Relaxed structures from a DFT study of In at the coincidence interface of Rh(111) with Ti-terminated TiN(111)

They can include metastable forms and reference structures, such as a clean host or a free molecule. Learned potentials proposed many of the starting structures, and made any amorphous part.

A slab (InN39Rh95Ti52, net moment 11.4 μB), relaxed in r2SCAN with the first 42 atoms held:
187
Lattice="10.7495 0 0 -5.3747 9.3093 0 0 0 33.36" pbc="T T F"
N -0.822 3.368 12.535
N 2.042 4.051 12.544
N -2.903 5.515 12.544
N -0.008 6.21 12.513
N 2.861 6.926 12.535
N -2.062 8.337 12.535
N 0.837 9.066 12.544
N 9.095 0.505 12.559
N 1.25 1.18 12.559
N 4.157 1.887 12.59
N 7.029 2.67 12.59
N 4.915 4.766 12.59
N 5.756 7.637 12.559
Ti 10.742 0.004 13.714
Ti 2.906 0.68 13.732
Ti 5.868 1.401 13.734
Ti 8.7 2.19 13.732
Ti 0.792 2.842 13.739
Ti 3.639 3.526 13.734
Ti 6.594 4.394 13.734
Ti -1.244 5.057 13.727
Ti 1.609 5.716 13.727
Ti 4.495 6.453 13.732
Ti -3.324 7.202 13.739
Ti -0.388 7.858 13.727
Ti 2.509 8.586 13.739
Rh -0.04 1.537 15.825
Rh -0.008 6.21 15.833
Rh 4.056 8.519 15.825
Rh -4.039 8.576 15.825
Rh 8.003 1.464 15.874
Rh 2.625 1.646 15.874
Rh -1.332 3.81 15.857
Rh 1.386 3.95 15.861
Rh -2.662 6.133 15.861
Rh 5.472 6.212 15.874
Rh 2.733 6.264 15.857
Rh 1.253 8.548 15.861
Rh -1.425 8.557 15.857
Rh 5.28 1.582 15.988
Rh 6.731 3.795 15.988
Rh 4.089 3.945 15.988
Ti 10.741 0.005 6.501
Ti 2.886 0.721 6.504
Ti 5.779 1.438 6.508
Ti 8.673 2.152 6.504
Ti 0.819 2.868 6.503
Ti 3.713 3.585 6.508
Ti 6.606 4.3 6.508
Ti -1.249 5.016 6.504
Ti 1.647 5.734 6.504
Ti 4.54 6.449 6.504
Ti -3.317 7.165 6.503
Ti -0.423 7.883 6.503
Ti 2.472 8.599 6.503
N 4.541 0.244 7.633
N 7.434 0.962 7.633
N -0.42 1.676 7.63
N 2.475 2.39 7.633
N 5.367 3.107 7.637
N 8.26 3.824 7.633
N 0.407 4.538 7.63
N 3.3 5.255 7.633
N 6.191 5.971 7.633
N -1.664 6.688 7.63
N 1.233 7.406 7.63
N 4.125 8.121 7.63
N -3.729 8.835 7.63
Ti 9.088 0.484 8.842
Ti 1.235 1.196 8.842
Ti -0.837 3.348 8.843
Ti 2.059 4.058 8.843
Ti -2.905 5.497 8.843
Ti -0.008 6.211 8.838
Ti 2.886 6.925 8.843
Ti 5.778 7.642 8.842
Ti -2.073 8.36 8.843
Ti 0.823 9.077 8.843
Ti 4.13 1.913 8.851
Ti 7.02 2.633 8.851
Ti 4.952 4.776 8.851
N 10.741 0.004 10.096
N 2.889 0.716 10.098
N 5.783 1.44 10.106
N 8.677 2.158 10.098
N 0.825 2.866 10.093
N 3.715 3.581 10.106
N 6.603 4.301 10.106
N -1.249 5.017 10.089
N 1.646 5.733 10.089
N 4.534 6.449 10.098
N -3.321 7.162 10.093
N -0.421 7.882 10.089
N 2.472 8.604 10.093
Ti -0.411 1.68 11.343
Ti 4.117 8.126 11.343
Ti -3.729 8.825 11.343
Ti 4.551 0.237 11.361
Ti 7.446 0.971 11.36
Ti 2.477 2.375 11.36
Ti 5.367 3.107 11.387
Ti 8.26 3.836 11.361
Ti 0.413 4.539 11.352
Ti 3.289 5.249 11.361
Ti 6.177 5.977 11.36
Ti -1.665 6.681 11.352
Ti 1.229 7.411 11.352
Rh 1.331 0.798 18.115
Rh 6.669 0.761 18.149
Rh 9.39 0.77 18.117
Rh 0.011 3.124 18.115
Rh 2.682 3.154 18.148
Rh -1.328 5.419 18.142
Rh 6.751 5.41 18.146
Rh 1.339 5.462 18.134
Rh -2.688 7.742 18.116
Rh -0.034 7.754 18.134
Rh 2.657 7.768 18.121
Rh 5.388 7.76 18.116
Rh 3.984 0.776 18.156
Rh 5.368 3.108 18.192
Rh 8.079 3.076 18.152
Rh 4.04 5.471 18.156
Rh 2.666 0.002 20.323
Rh 5.348 0.005 20.334
Rh 8.052 0.008 20.318
Rh 10.743 0.005 20.309
Rh 1.342 2.334 20.32
Rh 4.016 2.337 20.343
Rh 6.712 2.324 20.343
Rh 9.412 2.311 20.308
Rh 8.066 4.644 20.333
Rh 0.004 4.656 20.323
Rh 2.689 4.676 20.334
Rh 5.376 4.664 20.343
Rh -1.358 6.98 20.323
Rh 1.343 7.003 20.31
Rh 4.028 7.004 20.32
Rh 6.703 6.99 20.306
Rh -0.001 1.551 22.527
Rh 2.678 1.554 22.533
Rh 5.369 1.555 22.537
Rh 8.062 1.55 22.529
Rh -1.343 3.853 22.496
Rh 1.332 3.889 22.533
Rh 4.025 3.887 22.537
Rh 6.725 3.888 22.541
Rh -2.716 6.224 22.495
Rh 0.02 6.226 22.491
Rh 2.686 6.217 22.525
Rh 5.367 6.218 22.53
Rh -4.04 8.541 22.527
Rh -1.352 8.528 22.534
Rh 1.341 8.541 22.524
Rh 4.028 8.541 22.528
Rh 1.338 0.781 24.717
Rh 4.023 0.785 24.717
Rh 6.711 0.781 24.713
Rh 9.401 0.776 24.714
Rh 0.018 3.071 24.727
Rh 2.683 3.106 24.716
Rh 5.364 3.107 24.718
Rh 8.035 3.07 24.726
In -1.35 5.435 24.74
Rh 1.38 5.438 24.723
Rh 4.024 5.437 24.714
Rh 6.669 5.436 24.726
Rh -2.716 7.8 24.726
Rh 0.013 7.801 24.724
Rh 2.685 7.768 24.71
Rh 5.363 7.767 24.713
Rh 2.68 0.009 26.882
Rh 5.375 0.011 26.879
Rh 8.061 0.006 26.869
Rh 10.744 0.004 26.871
Rh -1.345 2.34 26.875
Rh 1.346 2.326 26.882
Rh 4.029 2.332 26.876
Rh 6.713 2.327 26.881
Rh 0.03 4.642 26.927
Rh 8.028 4.641 26.928
Rh 2.692 4.662 26.878
Rh 5.364 4.662 26.882
Rh -4.029 6.983 26.875
Rh -1.346 7.023 26.927
Rh 1.335 6.986 26.87
Rh 4.028 6.991 26.869

A slab (InN39Rh96Ti52, net moment 9.7 μB), relaxed in r2SCAN with the first 42 atoms held:
188
Lattice="10.7495 0 0 -5.3747 9.3093 0 0 0 33.36" pbc="T T F"
N -0.822 3.368 12.535
N 2.042 4.051 12.544
N -2.903 5.515 12.544
N -0.008 6.21 12.513
N 2.861 6.926 12.535
N -2.062 8.337 12.535
N 0.837 9.066 12.544
N 9.095 0.505 12.559
N 1.25 1.18 12.559
N 4.157 1.887 12.59
N 7.029 2.67 12.59
N 4.915 4.766 12.59
N 5.756 7.637 12.559
Ti 10.742 0.004 13.714
Ti 2.906 0.68 13.732
Ti 5.868 1.401 13.734
Ti 8.7 2.19 13.732
Ti 0.792 2.842 13.739
Ti 3.639 3.526 13.734
Ti 6.594 4.394 13.734
Ti -1.244 5.057 13.727
Ti 1.609 5.716 13.727
Ti 4.495 6.453 13.732
Ti -3.324 7.202 13.739
Ti -0.388 7.858 13.727
Ti 2.509 8.586 13.739
Rh -0.04 1.537 15.825
Rh -0.008 6.21 15.833
Rh 4.056 8.519 15.825
Rh -4.039 8.576 15.825
Rh 8.003 1.464 15.874
Rh 2.625 1.646 15.874
Rh -1.332 3.81 15.857
Rh 1.386 3.95 15.861
Rh -2.662 6.133 15.861
Rh 5.472 6.212 15.874
Rh 2.733 6.264 15.857
Rh 1.253 8.548 15.861
Rh -1.425 8.557 15.857
Rh 5.28 1.582 15.988
Rh 6.731 3.795 15.988
Rh 4.089 3.945 15.988
In 5.775 7.644 4.223
Ti 10.741 0.004 6.517
Ti 2.867 0.705 6.493
Ti 5.78 1.438 6.496
Ti 8.672 2.151 6.497
Ti 0.817 2.864 6.499
Ti 3.716 3.586 6.501
Ti 6.6 4.323 6.498
Ti -1.251 5.021 6.499
Ti 1.652 5.734 6.499
Ti 4.541 6.449 6.52
Ti -3.317 7.168 6.519
Ti -0.424 7.883 6.496
Ti 2.497 8.592 6.493
N 4.539 0.247 7.622
N 7.433 0.959 7.622
N -0.423 1.683 7.632
N 2.478 2.387 7.624
N 5.37 3.108 7.627
N 8.256 3.823 7.625
N 0.407 4.539 7.625
N 3.296 5.249 7.636
N 6.192 5.969 7.648
N -1.656 6.687 7.632
N 1.235 7.41 7.621
N 4.124 8.122 7.645
N -3.729 8.836 7.645
Ti 9.086 0.49 8.845
Ti 1.233 1.201 8.846
Ti 4.13 1.911 8.844
Ti 7.018 2.635 8.844
Ti -0.838 3.347 8.84
Ti 2.061 4.057 8.84
Ti -2.901 5.497 8.847
Ti -0.008 6.212 8.835
Ti 2.884 6.921 8.846
Ti -2.067 8.36 8.845
Ti 0.825 9.078 8.835
Ti 4.948 4.771 8.854
Ti 5.778 7.642 8.854
N 10.74 0.008 10.1
N 2.89 0.716 10.095
N 5.783 1.44 10.101
N 8.675 2.16 10.097
N 0.824 2.867 10.093
N 3.714 3.578 10.104
N 6.603 4.301 10.103
N -1.248 5.017 10.088
N 1.646 5.731 10.088
N 4.532 6.446 10.102
N -3.318 7.162 10.097
N -0.419 7.883 10.087
N 2.472 8.604 10.09
Ti -0.411 1.68 11.343
Ti 0.413 4.539 11.35
Ti 4.116 8.127 11.343
Ti -3.728 8.825 11.343
Ti 4.551 0.238 11.358
Ti 7.446 0.971 11.357
Ti 2.478 2.374 11.358
Ti 5.367 3.107 11.384
Ti 8.259 3.835 11.359
Ti 3.289 5.249 11.361
Ti 6.177 5.976 11.36
Ti -1.665 6.681 11.352
Ti 1.228 7.412 11.35
Rh 1.329 0.796 18.114
Rh 6.672 0.759 18.148
Rh 9.39 0.765 18.114
Rh 0.009 3.123 18.119
Rh 2.682 3.154 18.148
Rh -1.328 5.418 18.137
Rh 6.751 5.411 18.149
Rh 1.34 5.463 18.137
Rh -2.689 7.741 18.119
Rh -0.032 7.752 18.137
Rh 2.66 7.769 18.119
Rh 5.386 7.762 18.114
Rh 3.984 0.775 18.155
Rh 5.368 3.108 18.191
Rh 8.081 3.075 18.154
Rh 4.04 5.473 18.155
Rh 2.666 0 20.321
Rh 5.35 0.003 20.332
Rh 8.053 0.007 20.318
Rh 10.743 0.005 20.309
Rh -1.338 2.321 20.32
Rh 1.341 2.333 20.318
Rh 4.016 2.336 20.34
Rh 6.713 2.323 20.34
Rh 8.067 4.644 20.332
Rh 0.004 4.656 20.323
Rh 2.689 4.676 20.331
Rh 5.376 4.664 20.34
Rh -1.357 6.979 20.323
Rh 1.335 6.997 20.323
Rh 4.029 7.002 20.32
Rh 6.712 6.983 20.319
Rh -0.002 1.554 22.526
Rh 2.679 1.553 22.529
Rh 5.369 1.554 22.532
Rh 8.063 1.553 22.529
Rh -1.343 3.881 22.524
Rh 1.34 3.884 22.523
Rh 4.026 3.886 22.532
Rh 6.717 3.883 22.532
Rh -2.691 6.21 22.524
Rh -0.004 6.211 22.52
Rh 2.683 6.216 22.524
Rh 5.371 6.216 22.529
Rh -4.038 8.537 22.526
Rh -1.352 8.536 22.525
Rh 1.339 8.538 22.523
Rh 4.028 8.541 22.526
Rh 1.337 0.779 24.71
Rh 4.023 0.779 24.706
Rh 6.712 0.78 24.705
Rh 9.401 0.78 24.71
Rh -0.004 3.107 24.706
Rh 2.68 3.108 24.706
Rh 5.369 3.108 24.707
Rh 8.058 3.107 24.706
Rh -1.349 5.434 24.703
Rh 1.338 5.437 24.703
Rh 4.025 5.437 24.706
Rh 6.713 5.436 24.706
Rh -2.695 7.761 24.706
Rh -0.008 7.762 24.703
Rh 2.68 7.764 24.706
Rh 5.368 7.764 24.71
Rh -0.002 0.005 26.864
Rh 2.686 0.003 26.862
Rh 5.372 0.004 26.859
Rh 8.059 0.006 26.862
Rh -1.344 2.333 26.862
Rh 1.344 2.332 26.862
Rh 4.03 2.331 26.861
Rh 6.717 2.332 26.861
Rh -2.689 4.659 26.859
Rh -0.001 4.66 26.858
Rh 2.686 4.66 26.859
Rh 5.372 4.659 26.861
Rh -1.346 6.985 26.858
Rh 1.341 6.987 26.858
Rh 4.028 6.987 26.862
Rh 6.715 6.985 26.862

A slab (InN39Rh96Ti52, net moment 9.7 μB), relaxed in r2SCAN with the first 42 atoms held:
188
Lattice="10.7495 0 0 -5.3747 9.3093 0 0 0 33.36" pbc="T T F"
N -0.822 3.368 12.535
N 2.042 4.051 12.544
N -2.903 5.515 12.544
N -0.008 6.21 12.513
N 2.861 6.926 12.535
N -2.062 8.337 12.535
N 0.837 9.066 12.544
N 9.095 0.505 12.559
N 1.25 1.18 12.559
N 4.157 1.887 12.59
N 7.029 2.67 12.59
N 4.915 4.766 12.59
N 5.756 7.637 12.559
Ti 10.742 0.004 13.714
Ti 2.906 0.68 13.732
Ti 5.868 1.401 13.734
Ti 8.7 2.19 13.732
Ti 0.792 2.842 13.739
Ti 3.639 3.526 13.734
Ti 6.594 4.394 13.734
Ti -1.244 5.057 13.727
Ti 1.609 5.716 13.727
Ti 4.495 6.453 13.732
Ti -3.324 7.202 13.739
Ti -0.388 7.858 13.727
Ti 2.509 8.586 13.739
Rh -0.04 1.537 15.825
Rh -0.008 6.21 15.833
Rh 4.056 8.519 15.825
Rh -4.039 8.576 15.825
Rh 8.003 1.464 15.874
Rh 2.625 1.646 15.874
Rh -1.332 3.81 15.857
Rh 1.386 3.95 15.861
Rh -2.662 6.133 15.861
Rh 5.472 6.212 15.874
Rh 2.733 6.264 15.857
Rh 1.253 8.548 15.861
Rh -1.425 8.557 15.857
Rh 5.28 1.582 15.988
Rh 6.731 3.795 15.988
Rh 4.089 3.945 15.988
In -0.005 6.218 4.224
Ti 10.742 0.003 6.488
Ti 2.886 0.719 6.497
Ti 5.776 1.433 6.504
Ti 8.675 2.154 6.497
Ti 0.813 2.891 6.493
Ti 3.712 3.588 6.504
Ti 6.611 4.299 6.504
Ti -1.246 5.016 6.518
Ti 1.647 5.735 6.52
Ti 4.539 6.45 6.497
Ti -3.294 7.159 6.492
Ti -0.424 7.882 6.521
Ti 2.454 8.581 6.493
N 4.537 0.251 7.636
N 7.437 0.959 7.624
N -0.416 1.676 7.619
N 2.471 2.389 7.624
N 5.367 3.107 7.632
N 8.256 3.818 7.636
N 0.407 4.537 7.645
N 3.308 5.254 7.636
N 6.193 5.974 7.624
N -1.665 6.687 7.645
N 1.234 7.407 7.646
N 4.123 8.124 7.619
N -3.73 8.831 7.62
Ti 9.088 0.482 8.834
Ti 1.233 1.197 8.834
Ti 4.128 1.912 8.849
Ti 7.022 2.633 8.848
Ti -0.84 3.342 8.845
Ti 2.064 4.057 8.848
Ti 4.952 4.778 8.848
Ti -2.908 5.493 8.847
Ti 2.893 6.924 8.846
Ti 5.78 7.643 8.834
Ti -2.076 8.365 8.846
Ti 0.822 9.082 8.848
Ti -0.008 6.21 8.85
N 10.742 0.004 10.09
N 2.888 0.718 10.097
N 5.782 1.441 10.106
N 8.676 2.155 10.097
N 0.825 2.865 10.09
N 3.716 3.582 10.106
N 6.603 4.3 10.105
N -1.251 5.014 10.092
N 1.65 5.732 10.093
N 4.537 6.449 10.097
N -3.321 7.162 10.09
N -0.423 7.886 10.093
N 2.473 8.604 10.091
Ti -0.411 1.68 11.341
Ti 4.117 8.127 11.341
Ti -3.73 8.825 11.341
Ti 4.551 0.237 11.361
Ti 7.447 0.97 11.358
Ti 2.476 2.374 11.358
Ti 5.367 3.107 11.384
Ti 8.26 3.836 11.361
Ti 0.412 4.538 11.352
Ti 3.289 5.249 11.361
Ti 6.177 5.978 11.358
Ti -1.666 6.682 11.352
Ti 1.23 7.41 11.352
Rh 1.329 0.796 18.114
Rh 6.672 0.759 18.148
Rh 9.39 0.765 18.114
Rh 0.009 3.123 18.118
Rh 2.682 3.153 18.148
Rh -1.328 5.418 18.137
Rh 6.751 5.411 18.148
Rh 1.34 5.462 18.137
Rh -2.689 7.74 18.119
Rh -0.032 7.752 18.137
Rh 2.659 7.769 18.119
Rh 5.386 7.762 18.114
Rh 3.984 0.775 18.155
Rh 5.368 3.108 18.191
Rh 8.081 3.075 18.154
Rh 4.04 5.473 18.154
Rh 2.666 0 20.32
Rh 5.35 0.003 20.332
Rh 8.053 0.006 20.318
Rh 10.743 0.004 20.309
Rh -1.338 2.321 20.32
Rh 1.341 2.333 20.318
Rh 4.016 2.335 20.34
Rh 6.713 2.322 20.34
Rh 8.067 4.643 20.332
Rh 0.004 4.656 20.323
Rh 2.689 4.676 20.331
Rh 5.376 4.664 20.34
Rh -1.357 6.979 20.323
Rh 1.335 6.997 20.323
Rh 4.029 7.002 20.32
Rh 6.712 6.982 20.318
Rh -0.002 1.553 22.525
Rh 2.679 1.553 22.529
Rh 5.369 1.554 22.532
Rh 8.063 1.553 22.528
Rh -1.343 3.881 22.524
Rh 1.34 3.884 22.523
Rh 4.026 3.885 22.532
Rh 6.717 3.882 22.532
Rh -2.691 6.21 22.523
Rh -0.004 6.21 22.52
Rh 2.683 6.215 22.524
Rh 5.371 6.216 22.529
Rh -4.038 8.537 22.526
Rh -1.352 8.535 22.524
Rh 1.339 8.538 22.523
Rh 4.028 8.54 22.525
Rh 1.337 0.779 24.709
Rh 4.023 0.779 24.706
Rh 6.712 0.779 24.705
Rh 9.401 0.78 24.709
Rh -0.004 3.107 24.705
Rh 2.681 3.107 24.705
Rh 5.369 3.107 24.707
Rh 8.058 3.106 24.705
Rh -1.349 5.433 24.703
Rh 1.338 5.436 24.703
Rh 4.025 5.437 24.706
Rh 6.713 5.435 24.705
Rh -2.695 7.761 24.705
Rh -0.008 7.761 24.703
Rh 2.68 7.764 24.705
Rh 5.368 7.763 24.709
Rh -0.002 0.004 26.864
Rh 2.686 0.002 26.861
Rh 5.372 0.003 26.859
Rh 8.059 0.006 26.861
Rh -1.344 2.333 26.861
Rh 1.344 2.331 26.861
Rh 4.03 2.33 26.86
Rh 6.717 2.332 26.86
Rh -2.689 4.658 26.859
Rh -0.001 4.659 26.858
Rh 2.686 4.659 26.859
Rh 5.372 4.659 26.86
Rh -1.346 6.985 26.858
Rh 1.341 6.987 26.858
Rh 4.028 6.987 26.861
Rh 6.715 6.985 26.861

A slab (InN39Rh96Ti52, net moment 9.8 μB), relaxed in r2SCAN with the first 42 atoms held:
188
Lattice="10.7495 0 0 -5.3747 9.3093 0 0 0 33.36" pbc="T T F"
N -0.822 3.368 12.535
N 2.042 4.051 12.544
N -2.903 5.515 12.544
N -0.008 6.21 12.513
N 2.861 6.926 12.535
N -2.062 8.337 12.535
N 0.837 9.066 12.544
N 9.095 0.505 12.559
N 1.25 1.18 12.559
N 4.157 1.887 12.59
N 7.029 2.67 12.59
N 4.915 4.766 12.59
N 5.756 7.637 12.559
Ti 10.742 0.004 13.714
Ti 2.906 0.68 13.732
Ti 5.868 1.401 13.734
Ti 8.7 2.19 13.732
Ti 0.792 2.842 13.739
Ti 3.639 3.526 13.734
Ti 6.594 4.394 13.734
Ti -1.244 5.057 13.727
Ti 1.609 5.716 13.727
Ti 4.495 6.453 13.732
Ti -3.324 7.202 13.739
Ti -0.388 7.858 13.727
Ti 2.509 8.586 13.739
Rh -0.04 1.537 15.825
Rh -0.008 6.21 15.833
Rh 4.056 8.519 15.825
Rh -4.039 8.576 15.825
Rh 8.003 1.464 15.874
Rh 2.625 1.646 15.874
Rh -1.332 3.81 15.857
Rh 1.386 3.95 15.861
Rh -2.662 6.133 15.861
Rh 5.472 6.212 15.874
Rh 2.733 6.264 15.857
Rh 1.253 8.548 15.861
Rh -1.425 8.557 15.857
Rh 5.28 1.582 15.988
Rh 6.731 3.795 15.988
Rh 4.089 3.945 15.988
In 5.367 3.104 4.212
Ti 10.741 0.005 6.489
Ti 2.897 0.733 6.494
Ti 5.778 1.45 6.536
Ti 8.658 2.156 6.494
Ti 0.824 2.872 6.494
Ti 3.726 3.58 6.535
Ti 6.595 4.293 6.535
Ti -1.255 5.02 6.496
Ti 1.646 5.726 6.497
Ti 4.545 6.434 6.494
Ti -3.316 7.16 6.494
Ti -0.415 7.886 6.497
Ti 2.467 8.601 6.494
N 4.538 0.239 7.633
N 7.44 0.959 7.634
N -0.421 1.678 7.617
N 2.47 2.387 7.634
N 8.265 3.824 7.633
N 0.402 4.539 7.624
N 3.297 5.26 7.633
N 6.191 5.977 7.634
N -1.661 6.691 7.624
N 1.235 7.402 7.624
N 4.124 8.119 7.617
N -3.726 8.835 7.618
N 5.367 3.107 7.682
Ti 9.089 0.485 8.836
Ti 1.235 1.195 8.835
Ti -0.836 3.345 8.837
Ti 2.055 4.059 8.843
Ti -2.903 5.5 8.843
Ti -0.008 6.211 8.833
Ti 2.888 6.926 8.837
Ti 5.777 7.643 8.836
Ti -2.075 8.361 8.837
Ti 0.824 9.073 8.843
Ti 4.128 1.91 8.863
Ti 7.023 2.634 8.862
Ti 4.949 4.779 8.862
N 10.742 0.004 10.093
N 2.886 0.713 10.098
N 5.783 1.439 10.111
N 8.681 2.157 10.099
N 0.824 2.864 10.091
N 3.713 3.582 10.111
N 6.604 4.303 10.111
N -1.247 5.016 10.086
N 1.646 5.735 10.086
N 4.533 6.453 10.099
N -3.322 7.164 10.091
N -0.423 7.881 10.086
N 2.474 8.604 10.091
Ti -0.411 1.68 11.34
Ti 0.412 4.539 11.349
Ti -1.665 6.682 11.35
Ti 1.229 7.41 11.35
Ti 4.117 8.127 11.34
Ti -3.73 8.825 11.34
Ti 4.551 0.236 11.361
Ti 7.447 0.97 11.359
Ti 2.476 2.375 11.359
Ti 5.367 3.107 11.39
Ti 8.261 3.836 11.361
Ti 3.288 5.25 11.361
Ti 6.178 5.977 11.359
Rh 1.329 0.796 18.114
Rh 6.672 0.759 18.148
Rh 9.39 0.765 18.114
Rh 0.009 3.123 18.119
Rh 2.682 3.154 18.148
Rh -1.328 5.419 18.137
Rh 6.751 5.411 18.149
Rh 1.34 5.462 18.137
Rh -2.689 7.741 18.119
Rh -0.032 7.752 18.137
Rh 2.659 7.769 18.119
Rh 5.386 7.762 18.114
Rh 3.984 0.775 18.155
Rh 5.368 3.108 18.191
Rh 8.081 3.075 18.154
Rh 4.04 5.473 18.155
Rh 2.666 0 20.321
Rh 5.35 0.003 20.332
Rh 8.053 0.007 20.318
Rh 10.743 0.005 20.309
Rh -1.338 2.321 20.32
Rh 1.341 2.333 20.318
Rh 4.016 2.336 20.34
Rh 6.713 2.323 20.34
Rh 8.067 4.644 20.332
Rh 0.004 4.656 20.323
Rh 2.689 4.676 20.331
Rh 5.376 4.664 20.34
Rh -1.357 6.979 20.323
Rh 1.335 6.997 20.323
Rh 4.029 7.002 20.32
Rh 6.712 6.983 20.319
Rh -0.002 1.554 22.526
Rh 2.679 1.553 22.529
Rh 5.369 1.554 22.532
Rh 8.063 1.553 22.529
Rh -1.343 3.881 22.524
Rh 1.34 3.884 22.523
Rh 4.026 3.886 22.532
Rh 6.717 3.883 22.532
Rh -2.691 6.21 22.524
Rh -0.004 6.211 22.52
Rh 2.683 6.216 22.524
Rh 5.371 6.216 22.529
Rh -4.038 8.537 22.526
Rh -1.352 8.536 22.525
Rh 1.339 8.538 22.523
Rh 4.028 8.541 22.526
Rh 1.337 0.779 24.71
Rh 4.023 0.779 24.706
Rh 6.712 0.78 24.705
Rh 9.401 0.78 24.71
Rh -0.004 3.107 24.706
Rh 2.681 3.108 24.705
Rh 5.369 3.108 24.707
Rh 8.058 3.107 24.706
Rh -1.349 5.434 24.703
Rh 1.338 5.437 24.703
Rh 4.025 5.437 24.706
Rh 6.713 5.436 24.706
Rh -2.695 7.761 24.706
Rh -0.008 7.762 24.703
Rh 2.68 7.764 24.706
Rh 5.368 7.764 24.71
Rh -0.002 0.005 26.864
Rh 2.686 0.003 26.862
Rh 5.372 0.004 26.859
Rh 8.059 0.006 26.862
Rh -1.344 2.333 26.862
Rh 1.344 2.332 26.862
Rh 4.03 2.331 26.861
Rh 6.717 2.332 26.861
Rh -2.689 4.659 26.859
Rh -0.001 4.659 26.858
Rh 2.685 4.66 26.859
Rh 5.372 4.659 26.861
Rh -1.346 6.985 26.858
Rh 1.341 6.987 26.858
Rh 4.028 6.987 26.862
Rh 6.715 6.985 26.862
